DFT results

r²SCAN+rVV10 gives the reaction MeOH → OMe* + H* (dissociative adsorption) on Ru(0001), with a quarter layer of O in hcp hollows (2×2) (1.01 nm² cell) a Bader charge of the reacting Ru atom at the transition state of 0.26 e and a Bader charge of the reacting H atom at the transition state of 0.64 e. r²SCAN+rVV10 gives the reaction Ru(tmm)(CO)3 → Ru(tmm)(CO)2* + CO (Ru(tmm)(CO)3 = tricarbonyl(trimethylenemethane)ruthenium) at a full inhibitor layer of 1,2,4-triazole (bound by triazole + NH2* → C2H2N3* + NH3; 3.4 per nm²) on a-Si3N4 with an areal density of 4.3 per nm² for NH2 and 4.3 per nm² for NH (in-plane cell area 1.16 nm²) (remark: one patch of a glass that a learned potential made; the slab has a lower form) a Bader charge of the reacting Ru atom at the transition state of 0.81 e.